First-principles data

When the (1 0 0) face of Cu$_{3}$Pt [I4/mmm, #139] (9.3 Å slab) is calculated with HSE06 (remark: doubtful: it includes the strain energy of another functional's geometry), the surface energy σ is 1.63 J m-2. When CoFe$_{2}$Pt [I-4m2, #119] is calculated with r2SCAN, the cell volume per atom is 12.7 Å³ per atom. We ran rMS-RPBEl on Fe$_{2}$O$_{6}$PbSn [Pmn2$_{1}$, #31] (remark: not the ground state) and found that its computed band gap E$_{g}$ is 0.00 eV. We ran HSE06 on the (0 0 1) face of Bi$_{2}$GaIn$_{8}$ [Immm, #71] (8.1 Å slab) and found that its work function is 4.19 eV. We ran rVV10 on an As-on-S substitution (As$_{\mathrm{S}}$) (site 3 of 7) in Mo$_{3}$S$_{7}$SeTa [P3m1, #156] (1/28 substitution) and found that its electronic DOS in a window of about ±0.4 eV centered on the Fermi energy is 0.208 states/eV per atom. When a neutral Hf vacancy (V$_{\mathrm{Hf}}$) in Hf$_{4}$Ru$_{7}$Si$_{6}$ [Im-3m, #229] (34-site supercell) is calculated with r2SCAN, the mean radial displacement of the defect's first coordination shell (positive outward) is -0.070 Å and the maximum change in position of a host atom is 0.146 Å. We ran r2SCAN on Ag$_{2}$Cu$_{7}$ [Immm, #71] and found that its cell volume per atom is 12.8 Å³ per atom. When the (1 0 1) face of As$_{4}$BaCo$_{6}$ [I4/mmm, #139] (3.7 Å slab) is calculated with r2SCAN (remark: doubtful), the work function is 4.20 eV. We ran r2SCAN+SOC on ZnSe (zinc selenide) [R3m, #160] (remark: doubtful: it includes the strain energy of another functional's geometry) and found that its enthalpy of formation is -0.84 eV per atom. As measured, ZnSe (F-43m) has a formation enthalpy of -163 kJ/mol, or -0.8447 eV/atom (298 K). We ran PBEsol on a neutral Pt vacancy (V$_{\mathrm{Pt}}$) in Ga$_{2}$InLaPt [P4/nmm, #129] (30-atom supercell, referenced to the pure elements) and found that its formation energy is 1.75 eV. When CCr$_{4}$P$_{3}$ [C2, #5] is calculated with PBEsol, the enthalpy of formation is -0.14 eV per atom. We ran PBEsol on Rb2KCs3S6 [Imm2, #44] and found that its enthalpy of formation is -0.96 eV per atom. When B$_{6}$CrV$_{2}$ [P6/mmm, #191] is calculated with PBEsol+DMFT, the maximum long-time d-shell magnetic moment in the paramagnetic phase is 0.821 μB and the highest instantaneous on-site magnetic moment of the d electrons is 2.055 μB. When a neutral P vacancy (V$_{\mathrm{P}}$) (site 2 of 3) in Ga$_{6}$NP$_{5}$ [C222, #21] (24-site supercell) is calculated with HSE06, the computed largest gap near E$_{F}$ is 0.414 eV and the computed ε(lowest unoccupied) − ε(highest occupied) is 0.000 eV. We ran PBEsol on the (1 0 0) face of AgAsCaO$_{4}$ [I-4, #82] (13.9 Å slab) and found that its computed minimum direct band gap is 1.605 eV. When InNiSb [F-43m] is calculated with PBEsol, the elastic stiffness c44 is 32.60 GPa, the ν$_{VRH}$ is 0.328, the v$_{L}$ (polycrystal) is 4.199 km/s, the polycrystalline shear wave velocity is 2.126 km/s and the θ$_{D}$^el is 262.6 K. We ran PET-OMat-S (machine-learned potential) on As$_{2}$Cu$_{2}$KNaRb$_{2}$ [Pm, #6] and found that its bulk modulus B$_{0}$ is 17 GPa. We ran DSH on Ga substituting for Nb (3-fold site) in Ba5Nb4O15 [P-3m1] (1 in 4) (remark: doubtful) and found that its computed largest gap near E$_{F}$ is 2.322 eV. As measured, undoped Ba5Nb4O15 (layered perovskite, P-3m1) has a band gap of 3.85 eV. When a neutral H interstitial in SrPtSb [P-6m2] (24-atom cell) is calculated with HSE06, the electronic DOS in a window of about ±0.4 eV centered on the Fermi energy is 0.385 states/eV per atom. When the (11-20) face of NiF$_{3}$ (nickel trifluoride) [R-3, #148] (7.2 Å slab) is calculated with vdW-DF, the work function is 8.28 eV. We ran PBEsol+SOC on a Zn-on-Fe substitution (Zn$_{\mathrm{Fe}}$) in Fe$_{3}$Mg$_{2}$P [R-3m, #166] (1/12 substitution) (remark: not the ground state) and found that its electronic DOS in a window of about ±0.4 eV centered on the Fermi energy is 0.768 states/eV per atom, its total spin moment m$_{s}$ of the cell is 18.36 μB, its maximum atom-resolved spin moment is 1.872 μB and its maximum on-site orbital magnetic moment (absolute value) is 0.054 μB. When a neutral In vacancy (V$_{\mathrm{In}}$) (10-fold site) in AlIn$_{5}$ [Fmmm, #69] (24-site supercell) is calculated with r2SCAN, the electronic DOS in a window of about ±0.4 eV centered on the Fermi energy is 0.451 states/eV per atom. When a film, in (10-10) orientation, of AlBaCu$_{2}$ (with a thickness of about 7 Å, orientation given in the ordered crystal's own axes) is calculated with HSE12s, the electronic DOS in a window of about ±0.2 eV centered on the Fermi energy is 0.495 states/eV per atom. We ran r2SCAN on the (11-20) face of LiNbO3-type magnesium titanate (5.1 Å slab) and found that its surface energy σ is 1.41 J m-2.